Simulation summary

formula, symmetry, system, functional, computed band gap [eV]
intermetallic Sr₂Mg₅Ga₃, Amm2, -, HSE06, 0.0
intermetallic Rh₂PdZn₃, P4/mmm, (100) in-plane biaxial strain of +1%, HSE12s, 0.0
PdSnSeS₂, C2/m, -, rev-vdW-DF2, 0.7
TaP₂ (tantalum phosphide), P-1, -, SCAN+rVV10, 0.0
Ir3Ga2B, Pmm2, -, HISS+SOC, 0.0
intermetallic BaPdCdGa, R3m, -2% axial strain in the [0001] direction, PBEsol, 0.0
LiRhTe₂ (lithium rhodium telluride), P-3m1, -, LAK, 0.0
ordered Mg₀.₄Hg₀.₂Zn₀.₄Te, I-4m2, at 1.5 GPa, HSE06, 2.0